{"compound": "wurtzite Al₀.₆₆₇Y₀.₃₃₃N, 180° domain wall, (101̄0) wall plane", "system": "zigzag inversion domain boundary (IDB*), single random configuration of 216 sites", "method": "r2SCAN on r2SCAN+rVV10 geometries", "remark": "not checked against measurements", "DW energy [mJ/m²]": 124, "average domain wall migration barrier per unit area for a one-step advance of a flat wall [mJ/m²]": 357}
{"compound": "Cu(111) (clean surface)", "system": "reaction HfI4 → HfI4* (between the inhibitors) at a full inhibitor layer of acetylacetone (enol) (bound by Hacac → C5H7O2* + ½ H2; 2.7 per nm²), 1.48 nm² supercell, gas pressure 10 Pa", "method": "transition-state theory on rev-vdW-DF2//r2SCAN+rVV10", "remark": "not checked against measurements; from a constrained structure, not a true saddle; the inhibitors move aside, over an unknown barrier; the top may be a constrained point on the way into the layer; with estimated vibrations", "log10 of the net turnover frequency in s⁻¹ at 150 °C, neglecting competing reactions": -1.7, "log10 of the net turnover frequency in s⁻¹ at 250 °C, neglecting competing reactions": -1.8, "log10 of the net turnover frequency in s⁻¹ at 350 °C, neglecting competing reactions": -1.8}
{"compound": "α-cristobalite SiO₂(101) surface with a single-silanol density of 4.9 nm⁻²", "system": "reaction O-MoCl4* + NH3 → O-MoCl3(NH2)* + HCl (co-reactant's ligand exchange; following O-H* + MoCl5 → O-MoCl4* + HCl; the grafted Mo is bonded to one O of the surface), slab model with a 1.63 nm² lateral cell", "method": "HSE06-D3(BJ)//r2SCAN+rVV10 with a ωB97M-V cluster correction", "remark": "not checked against measurements", "adsorption energy before reaction, E(adsorbed) − E(separated) [eV]": -1.43, "energy of reaction between isolated reactants and isolated products [eV]": 0.24, "E_rxn with the gaseous product still adsorbed, relative to the separated reactants [eV]": -0.27, "energy cost of desorbing the gaseous product from the surface [eV]": 0.51}
{"compound": "adsorbed cyclo-C(CHCH₂)CHCHCHCHCH on the (321) surface of molybdenum", "method": "optB88-vdW//rev-vdW-DF2", "remark": "the same calculation in rev-vdW-DF2 missed its lab check on binding energies", "harmonic Gibbs free energy of adsorption at 10 Pa and 200 °C [eV]": -2.21, "harmonic Gibbs free energy of adsorption at 10 Pa and 300 °C [eV]": -1.89, "harmonic Gibbs free energy of adsorption at 10 Pa and 400 °C [eV]": -1.58}
{"compound": "AlN(101̄0) (clean surface)", "system": "etch step CHF3(g) → CF2 (near the surface, with no covalent bond to it) + F (on 1 Al) + H (on 1 N) (CHF3 breaking its C-F bond), simulation box with 0.93 nm² in-plane area", "method": "rev-vdW-DF2//r2SCAN+rVV10", "remark": "not checked against measurements", "forward barrier from the adsorbed state [eV]": 0.32, "ETS (relative to separated reactants) [eV]": -0.32, "reverse activation energy [eV]": 0.86}
{"compound": "amorphous InGaZnO₄ quenched at 3 K/ps", "system": "O atom (bonded to 1 In, 1 Ga and 1 Zn; 3.30 Å from the defect) at an O vacancy holding one H (charge -1; as H on metal; the missing O was bonded to 2 In, 1 Ga and 1 Zn; nearest metals In at 1.3 Å, In at 2.1 Å, Ga at 2.3 Å, Zn at 2.7 Å and Ga at 3.4 Å)", "method": "r²SCAN", "remark": "not checked against measurements; a learned potential made the glass; metals trap two of the electrons, and in HSE06 such forms are almost never as stable as charge +1; without the cell's charged background, about 0.2 eV higher per unit of positive charge; with the core hole its sign may differ", "initial-state O 1s binding energy relative to the average for oxygen in the defect-free film [eV]": -0.10, "initial-state oxygen 1s core-electron binding energy minus that of the same atom without the defect [eV]": -0.15}
{"compound": "monoclinic hafnium oxide", "system": "point defect F_O, charge 0, spin 1/2, on the O site with 3 Hf at a mean 2.08 Å, about C1 symmetry, nucleus: Hf with 6 O at 2.07 to 2.27 Å and 1 F at 2.21 Å, with the most spin", "method": "DD-PBE0 on HSE06 geometries", "remark": "hardly checked against measurements for such a metal; the orbital term is left out, and may be large; the isotropic part lacks core polarization", "¹⁷⁷Hf isotropic hyperfine parameter a_iso [MHz]": -9.84, "axial part (A∥ − A_iso)/2 of the ¹⁷⁷Hf hyperfine tensor [MHz]": 7.38}
{"compound": "CFO* → CO* + F* on Ir(211)", "method": "rev-vdW-DF2", "remark": "the saddle is mainly another motion than the bond's breaking", "r(C···F) of the scissile bond in the transition structure [Å]": 1.42, "magnitude of the imaginary vibrational wavenumber at the saddle point, slab kept rigid [cm-1]": 56, "total net Bader charge of the adsorbed species in the TS geometry [e]": -0.36, "zero-point energy correction to the forward activation energy [eV]": -0.03}